[r²SCAN on HSE06 geometries] wurtzite aluminum nitride (space group P63mc), defect pair of a vacancy on the Al sublattice and a Zn atom occupying an Al lattice site (VAl–ZnAl), charge 0, spin 1, about Cs symmetry, nucleus: N with 3 Al at 1.89 Å, with the most spin (remark: the ground state is unsure; may be spin-contaminated): quadrupole coupling eQVzz/h of ¹⁴N = 5.63 MHz, net spin on the atom (in its Voronoi cell) = 0.837 electrons